Simulation summary

Pca2₁ Hf0.5Zr0.5O2 with In on 3.12% and Ta on 3.12% of the cation sites, cell relaxed to zero stress, single Hf15Zr15InTaO64 SQS, all units switched together via the tetragonal structure
functional: HSE06 on r2SCAN+rVV10 geometries
remark: not checked against measurements
polarization reversal barrier: 57.9 meV per formula unit

HfO2, polar orthorhombic phase (Pca21), (101) film at 0% in-plane biaxial strain, single-domain switching, polar and nonpolar (spacer) layers trading places
functional: HSE06 on r2SCAN+rVV10 geometries
remark: not checked against measurements; may be too low, as this method's own top may lie elsewhere
polarization reversal barrier: 38.6 meV per formula unit

wurtzite Ga0.75Sc0.25N with Al on 25% of the cation sites, stress-free, one quasi-random Ga24Sc12Al12N48 cell, uniform polarization reversal through the layered hexagonal structure
functional: DFT-LDA
remark: not checked against measurements
polarization reversal barrier: 196.8 meV per formula unit
total energy change on polarization reversal with the dopant configuration frozen: 2.0 meV per formula unit

vacancy-compensated Y-doped Pca2₁ ZrO2, Y on 6.25% of cation sites and vacancies on 1.56% of O sites, film orientation (001), biaxial strain +1%, one Zr30Y2O63 SQS, switching path: uniform, via tetragonal
functional: r2SCAN+rVV10
remark: not checked against measurements; the tetragonal structure is no minimum here, so the path may pass by others
polarization reversal barrier: 34.1 meV per formula unit
total energy change on polarization reversal with the dopant configuration frozen: 13.5 meV per formula unit
spontaneous polarisation along c, taken as half the switched charge: 44.8 μC cm⁻²